First-principles data

dicobalt germanide [Pnma] (FM state) was studied in DFT-PBEsol, where its volume per atom equals 11.1 Å3/atom.
Ge2Ir3Pt [P-6m2] was studied in PET-OMat-S (machine-learned potential), where its volume per atom equals 15.0 Å3/atom.
Within AM05, Fe6NiPt [P4/mmm] (ordered P4/mmm structure with 33% unlike-atom pairs) is found to have a magnetization M of 2.12 μ_B/atom.
AuBr3ClGa [P1] was studied in DD-r2SCANH, where its calculated direct gap E_g,dir equals 5.840 eV.
D03-ordered triiron aluminide (uniaxially strained by -2.4% along [111]) was studied in MEAM (force field), where its strain energy equals 5.968 meV atom⁻¹ and its uniaxial stress (tension positive) equals -6.856 GPa.
Within DFT (LDA), Ru2Ta [P6422] (pressurized to 6 GPa) is found to have a DOS near E_F (about ±0.2 eV) of 1.181 states/eV per atom.
Within DFT-PBEsol, F6MoV [R-3] is found to have a lattice parameter a of 5.132 Å, a cell parameter along the c axis of 13.92 Å, a crystallographic density D_x of 4.094 g/cm³ and a mean nearest-neighbour distance of 1.968 Å.
tungsten monocarbide [F-43m] was studied in DFT-r2SCAN, where its DOS near E_F (about ±0.2 eV) equals 0.533 states/eV per atom, its average v_F equals 4.411 10⁵ m/s and its total-energy difference E − E_P4/nmm equals 220.4 meV atom⁻¹.